DFT results

| Crystal | Space group | System | Method | Remark | Result |
|---|---|---|---|---|---|
| N_O in amorphous In-Ga oxide (In:Ga = 3:1) | - | at an O site originally bonded to Ga at 1.81 Å, Ga at 1.99 Å, In at 2.10 Å | HSE06 (relaxed in HSE06) | a learned potential made the glass; not checked against measurements, and a related check on crystals missed; one site in one model; includes a lasting rearrangement of the glass | transition level below conduction band (0/-1) 0.77 eV; transition level above valence band (+1/-1) 2.01 eV; transition level above valence band (0/-1) 1.62 eV |
| splitting of adsorbed HF into fluorine and hydrogen adatoms on the ruthenium/silicon-terminated (110) face of RuSi with the CsCl crystal structure | - | - | optB88-vdW//rev-vdW-DF2 | not checked against measurements | reaction energy (each species adsorbed separately) -0.99 eV |
| gaseous CCl3O | - | name: trichloromethoxy radical | ωB97X-D3(BJ) | - | shortest C-Cl bond length 1.769 Å; longest C-Cl bond length 1.789 Å; C-O distance 1.323 Å |
| Al/Ta-codoped Hf0.5Zr0.5O2 in the antipolar Pbca phase, 12.5 cation% Al and 12.5 cation% Ta | - | stress-free, one quasi-random Hf12Zr12Al4Ta4O64 cell | DFT-PBEsol | not checked against measurements | energy relative to the polar Pca21 phase 17.4 meV per formula unit |
| amorphous mixed oxide of indium, gallium and zinc in the atomic proportions 2:1:2 | - | Zn atom (bonded to 6 O; 2.97 Å from the defect) at interstitial H (charge +1; as a hydroxyl; nearest metals Ga at 2.3 Å, Ga at 2.3 Å, Zn at 2.7 Å, In at 2.8 Å and Zn at 3.0 Å) | LAK on r2SCAN geometries | such values missed their lab check; a learned potential made the glass | quadrupole coupling C_Q of ⁶⁷Zn 7.7 MHz |
| amorphous SiO2 with 4.1 OH/nm² | - | reaction O-H* + HfCp(NMe2)3 → O-Hf(C5H5)(NMe2)2* + HNMe2 (HfCp(NMe2)3 = (cyclopentadienyl)tris(dimethylamido)hafnium) at a full inhibitor layer of (dimethylamino)trimethylsilane (bound by SiMe3(NMe2) + H* → SiC3H9* + C2H7N; 2.8 per nm²), less one molecule per cell,, 1.45 nm² cell, gas at 10 Pa | transition-state theory on ωB97M-V//r2SCAN+rVV10 | not checked against measurements; one patch of a glass that a learned potential made; the slab has a lower form; with estimated vibrations | Arrhenius activation energy of the reaction from the adsorbed state (250 °C) 0.16 eV; log10 of the rate constant of the reaction from the adsorbed state in s⁻¹ (250 °C) 10.0; log10 of the reverse rate constant in s⁻¹ (250 °C) 8.5; log10 of the reaction probability per collision (250 °C) -2.0 |
| cleavage of the Si-N bond in Si(NHSiH3)2F-NHSiH3 (Si3N4 cluster model) by aqueous HF in the presence of HCl | - | 3 further explicit waters, etchant at 1 mol/L, its parts already together, associative path | ωB97M-V/SMD//B3LYP-D4 | this method missed its lab check | Gibbs energy of the third intermediate relative to the separated reactants (adduct, 25 °C) -55.2 kJ/mol; Gibbs energy of the fourth intermediate relative to the separated reactants (adduct, 25 °C) -37.4 kJ/mol; Gibbs energy of the fifth transition state relative to the separated reactants (2 H transfers, 25 °C) -18.7 kJ/mol; Gibbs energy of the fifth intermediate relative to the separated reactants (adduct, 25 °C) -81.4 kJ/mol; Gibbs energy of the sixth transition state relative to the separated reactants (Si-N breaks, 25 °C) -35.0 kJ/mol; Gibbs energy of the product complex relative to the separated reactants (25 °C) -80.0 kJ/mol |
| WSi2(102) slab | I4/mmm, No. 139 | outer planes as cut: W/Si/Si/W at depths of 0.0/0.4/0.8/1.2 Å, axes: 3.2 × 3.2 × 7.9 Å | RPBE//rev-vdW-DF2 | not checked against measurements | surface energy (at mid-range chemical potentials) 2.9 J/m² |
| SnPdMgLi | F-43m, No. 216 | r2SCAN structure | HSE06 + Boltzmann transport with a constant mean free path | the same calculation in r2SCAN missed its lab check | ordinary weak-field Hall coefficient at 295 K (negative if electron-like) 2.55 ×10⁻¹⁰ m³/C |
| *MoF6 → *MoF5 + *F on Mo(110) predosed with hydrogen to 5.3 atoms nm⁻² | - | 1.12 nm² cell | r2SCAN+rVV10//rev-vdW-DF2 | the same calculation in rev-vdW-DF2 missed its lab check on clean surfaces' barriers; any barrier to entering the layer is left out; DFT didn't follow the whole path; the saddle is mainly another motion than the bond's breaking; further bonds break past the saddle | energy of the transition state relative to the gas-phase reactant -2.93 eV |
| Cl-terminated Si(100)-(2×1), one Cl per dimer atom | - | etch step (*Si)2SiCl2 + Cl(g) → (*Si)SiCl3 + *Si• (Cl• breaking the Si-Si back bond; once the site has reacted with 1 Cl2), 1.18 nm² cell | RPBE//r2SCAN+rVV10 | not checked against measurements; includes the strain of a crowded layer; without the halogen atom's spin-orbit coupling | adsorption energy before reaction (negative if bound) -0.31 eV |
| the gas-phase reaction RuF5 + H2 → RuHF4 + HF | - | - | PBE0-D3(BJ) | not checked against measurements; oxidative addition wasn't searched | activation enthalpy at 298 K (one step, from separated reactants) 37.6 kJ/mol; activation entropy at 298 K and 1 bar (one step, from separated reactants) -117 J/(mol K) |
| perovskite-type SrTiO3 with 2 N and 1 vacancy, both on the O sublattice, per 8 formula units | - | lowest arrangement found, stress-free, space group Pm, pseudocubic axes a ≤ b ≤ c | r2SCAN+rVV10 | not checked against measurements; functionals disagree on whether it's polar; omits the quantum motion that keeps real SrTiO3 non-polar; includes local shifts around the defects | mean polar displacement of Ti along a 0.000 Å; mean polar displacement of Ti along b 0.002 Å; mean polar displacement of Ti along c 0.056 Å |
| a free-standing (100) film of 6 cation layers cut from polar orthorhombic (Pca21) HfO2 | - | polar axis c, with 2 HCl taken up on each face per 25 Å² cell | HSE06 on r2SCAN+rVV10 geometries | not checked against measurements | surface energy (mean of both faces, relative to the crystal and free HCl at 0 K) 0.1 J/m²; energy relative to the bulk monoclinic (P21/c) phase and free HCl at 0 K 93.6 meV per cation; energy of the crystal that it was cut from relative to the bulk monoclinic (P21/c) phase 72.4 meV per cation; energy change from the bare film (per HCl taken up, negative if favorable) -1.139 eV |
| ordered Sc0.125Al0.875N | Cm, No. 8 | aluminum-site germanium, an ordered alloy, on the 2a site with 4 N neighbours at a mean 1.91 Å | DFT-r2SCAN | this charge state isn't settled | Bader charge of the Ge atom (defect charge +1) 2.03 e; Bader charge of the Ge atom (defect charge -1) 0.99 e; Bader charge of the Ge atom (defect charge -2) 0.47 e |
| gaseous CoCp(OH2)⁺ | - | quartet, cation of: aqua(cyclopentadienyl)cobalt | ωB97M-V//ωB97X-D3(BJ) | the doublet is spin-contaminated, so the true gap may differ much | electronic energy of the doublet relative to the quartet 0.53 eV |
| reaction Ru(CH3)Cp(CO)2(g) + CH3CH2OH(g) → Ru(s) + CpH(g) + CH3CHO(g) + 2 CO(g) + CH4(g) | - | - | ωB97M-V with measured sublimation enthalpies | this method missed its lab check | reaction enthalpy at 298 K 0.67 eV |
| amorphous mixed oxide of indium, gallium and zinc in the atomic proportions 3:2:1 | - | O atom (bonded to 2 Ga and 2 Zn; 2.93 Å from the defect) at interstitial H (charge -1; as a hydroxyl; nearest metals Ga at 2.3 Å, Zn at 2.5 Å, Ga at 2.6 Å, In at 2.8 Å and In at 2.8 Å) | LAK on r2SCAN geometries | such values missed their lab check; a learned potential made the glass; metals trap two of the electrons, and in HSE06 such forms are almost never as stable as charge +1; includes a lasting rearrangement of the glass | quadrupole coupling C_Q of ¹⁷O 2.58 MHz |
| Ge | - | palladium on a lattice site | DD-RSH-CAM | an unsure finite-size correction; spin-orbit coupling matters here, and is left out; less sure for a partly filled d or f shell; this method missed its lab check | transition level above valence band (0/-1) 0.46 eV; transition level below conduction band (0/-1) 0.26 eV |
| zinc-blende Si0.5Ge0.5 | F-43m, No. 216 | silicon vacancy defect, an ordered alloy, charge -1, spin 3/2, about Td symmetry, nucleus: Ge with 3 Si at 2.42 Å, with the most spin, mean of 4 alike | DFT-HSE06 | the isotropic part lacks core polarization | isotropic ⁷³Ge hyperfine coupling a -75.4 MHz; axial ⁷³Ge hyperfine coupling b (A∥ = a + 2b) -5.33 MHz |
| ligand-exchange equilibrium [Ni(H2O)6]²⁺ + C2H6O2 ⇌ [Ni(C2H6O2)(H2O)4]²⁺ + 2 H2O in water | - | ligand, in any protonation state: ethylene glycol | ωB97M-V/SMD//B3LYP-D4 with no outer waters | this method missed its lab check; the method's mean absolute error on like measurements is 8.1 log units | log10 of the binding constant at 25 °C 1.2; standard Gibbs energy of reaction at 25 °C -6.6 kJ/mol |
| aqueous acid attack by H3O⁺ on cluster-modeled low-k organosilicate (SiF3-CH3) with hydrolytic Si-C bond rupture | - | 1 further explicit water, etchant at 1 mol/L, associative path | ωB97M-V/C-PCM//B3LYP-D4 | this method missed its lab check; with so few waters the separated reactants lie too high, so the etchant seems too reactive | Gibbs energy barrier at 25 °C (largest rise from the reactants or any minimum reached first) 205.8 kJ/mol; log10 of the Eyring rate per bond in s⁻¹ (25 °C, 1 mol/L of etchant) -23.3 |
| aqueous reaction of [In(OH)3-NH2]⁻, a cluster representing InN in basic solution, with OH⁻ to cleave the In-N bond | - | 3 further explicit waters, etchant at 1 mol/L, hydrolysis | ωB97M-V/SMD//B3LYP-D4 | this method missed its lab check; continuum solvation is poor at so high a charge; includes the metal's uptake of water; the metal may hold too few waters | electronic energy of the reactant complex relative to the separated reactants -116.8 kJ/mol; electronic energy of the transition state relative to the separated reactants (In-N breaks) -92.6 kJ/mol; electronic energy of the product complex relative to the separated reactants -105.9 kJ/mol |
| vacancy-compensated Mn-doped Pca2₁ Hf0.5Zr0.5O2, Mn on 3.12% of cation sites and vacancies on 1.56% of O sites | - | stress-free, one quasi-random Zr16Hf15MnO63 cell | DFT-PBEsol | not checked against measurements | Hill bulk modulus 207 GPa; Hill shear modulus 101 GPa |
| the Σ29 (520)[001] symmetric tilt grain boundary in bcc W | - | - | PBEsol + SOC + Landauer transport | the same calculation in r2SCAN missed its lab check | specific resistance 1.55 fΩ m²; mean electron reflection probability 55.3 %; Landauer conductance per area 0.3581 ×10¹⁵ S/m² |
| NH2/NH-terminated amorphous Si3N4 (4.3 NH2/nm², 4.3 NH/nm²) | - | Si3H8 adsorbed, 1.16 nm² cell | transition-state theory on ωB97M-V//r2SCAN+rVV10 | not checked against measurements; one patch of a glass that a learned potential made; the slab has a lower form | Arrhenius activation energy of molecular desorption (250 °C) 0.59 eV; log10 of the rate constant of molecular desorption in s⁻¹ (150 °C) 10.0; log10 of the rate constant of molecular desorption in s⁻¹ (250 °C) 11.4; log10 of the rate constant of molecular desorption in s⁻¹ (350 °C) 12.3; log10 of the rate constant of molecular desorption in s⁻¹ (450 °C) 12.9 |
| amorphous indium zinc oxide with an atomic In:Zn ratio of 1:3 | - | O atom (bonded to 4 Zn; 3.07 Å from the defect) at an O vacancy (charge 0; the missing O was bonded to 2 In and 1 Zn; nearest metals Zn at 1.6 Å, In at 1.9 Å, In at 2.3 Å, Zn at 2.7 Å and Zn at 3.1 Å) | HSE06 on r2SCAN geometries | such values missed their lab check; a learned potential made the glass; it may ionize in a larger cell | quadrupole coupling C_Q of ¹⁷O 2.79 MHz |
| Ti5Si3 | P63/mcm, No. 193 | titanium-site silver, the lowest of the inequivalent sites | optB86b-vdW on r2SCAN geometries | not checked against measurements | solution energy (against bulk Ag and bulk Ti) 1.79 eV |
| rutile SnO2 | P42/mnm | Zn on Sn's site next to interstitial H, charge -1 | DFT-r2SCAN | such values missed their lab check | initial-state O 1s binding-energy shift from the perfect crystal (one atom 3.0 Å from the defect's centre, the higher in value of 2 sorts there) -0.27 eV; initial-state O 1s binding-energy shift from the perfect crystal (one atom 3.1 Å from the defect's centre) -0.30 eV; initial-state O 1s binding-energy shift from the perfect crystal (one atom 3.4 Å from the defect's centre) -0.26 eV; initial-state O 1s binding-energy shift from the perfect crystal (one atom 4.0 Å from the defect's centre) -0.25 eV |
| polar orthorhombic (Pca21) HfO2 with Y on 12.5% of the cation sites and Ta on 12.5% of the cation sites | - | stress-free, one quasi-random Hf24Y4Ta4O64 cell, uniform polarization reversal with oxygen crossing the cation planes, through Pbcm | HSE06 on r2SCAN+rVV10 geometries | - | calculated band gap (at the transition state) 5.1 eV |
| GaAs (F-43m) with Se on 3.7% of the As sites (8.1×10²⁰ cm⁻³) | - | periodic array of neutral dopants, at the undoped r2SCAN lattice, no spin-orbit coupling | DFT-r2SCAN | not checked against measurements | Fermi level above the conduction band edge (undoped host with as many electrons in rigid bands) 0.783 eV; density of states at the Fermi level (undoped host with as many electrons in rigid bands) 3.8e+21 per eV per cm³ |
| gas-phase dissociative electron attachment e⁻ + MoCpMe(CO) → MoCp(CO) + CH3⁻ | - | - | PBE0-D3(BJ)//ωB97X-D3(BJ) | not checked against measurements; a ground state's spin is unsure | thermochemical threshold energy at 0 K 2.46 eV |